Computed values

1. cyclo[CH2CH2CH2CH2CHCH] adsorbed on Si-terminated C54-TiSi2(111): optB88-vdW//rev-vdW-DF2 (remark: the same calculation in rev-vdW-DF2 missed its lab check on binding energies) harmonic free energy of adsorption at 10 Pa (200 °C) 0.51 eV, harmonic free energy of adsorption at 10 Pa (300 °C) 0.79 eV, harmonic free energy of adsorption at 10 Pa (400 °C) 1.06 eV
2. surface-bound I2 on silicon-terminated NiSi2(111): optB88-vdW//rev-vdW-DF2 (remark: the same calculation in rev-vdW-DF2 missed its lab check on binding energies) harmonic free energy of adsorption at 10 Pa (200 °C) 0.17 eV, harmonic free energy of adsorption at 10 Pa (300 °C) 0.39 eV, harmonic free energy of adsorption at 10 Pa (400 °C) 0.62 eV
3. fluorine adatom on the silicon-terminated TaSi2(10-12) surface: rev-vdW-DF2 (remark: this method missed its lab check on binding energies) harmonic free energy of adsorption at 10 Pa (200 °C) -4.08 eV, harmonic free energy of adsorption at 10 Pa (300 °C) -3.87 eV, harmonic free energy of adsorption at 10 Pa (400 °C) -3.67 eV
4. cyclo[CH2CH2CH2CHCH] adsorbed on Si-terminated MnP-type RhSi(011) (axes b < a < c): rev-vdW-DF2 (remark: this method missed its lab check on binding energies) harmonic free energy of adsorption at 10 Pa (200 °C) 0.31 eV, harmonic free energy of adsorption at 10 Pa (300 °C) 0.60 eV, harmonic free energy of adsorption at 10 Pa (400 °C) 0.88 eV